formula & symmetry & system & theory & remark & result \\
\hline
Mg$_3$Zr$_2$ & R-3m & +3% biaxial strain in the (0001) plane & GGA-PBEsol & - & lowest optical phonon at the zone centre (negative if imaginary) 65.87 cm⁻¹ \\
Mg$_2$ScTaO$_6$ & R3 & +0.75% biaxial strain in the (0001) plane & r²SCAN+rVV10 & - & energy relative to the unstrained cell 1.401 meV/atom; mean in-plane stress, positive in tension 2.726 GPa \\
In3Te4 & R-3m & - & SCAN+rVV10 & - & volume 30.8 Å³ per atom \\
YZrInGa & P4mm & - & TPSS & - & formation energy -0.50 eV per atom \\
Hf$_3$TaN$_3$ & R3m & - & optB88-vdW & - & density of states within about 0.2 eV of the Fermi level 0.467 states/eV per atom \\
AgFeSb & P4/nmm & - & GGA-PBEsol & - & bulk modulus 99 GPa \\
Ag$_2$Zn$_3$ & P-3m1 & - & HSE06 & - & volume 17.9 Å³ per atom \\
Rh$_3$NiGa$_2$ & P-3m1 & +1.5% shear strain between [0001] and [11-20] & GGA-PBEsol & doubtful: two programs disagree under PBEsol & net magnetic moment 0.15 μB per atom \\